Simulation summary

Bi2SrS4 [R3m, no. 160] by r2SCAN+D3(BJ) -> cell parameter a 4.140 Å, unit-cell edge length c 36.80 Å, ρ 5.782 g/cc, mean nearest-neighbour (NN) spacing 2.793 Å, shortest Bi–X distance (X any atom) 2.726 Å
SrMgAl4 [P6/mmm] by DFT-HSE06 -> calculated band gap 0.00 eV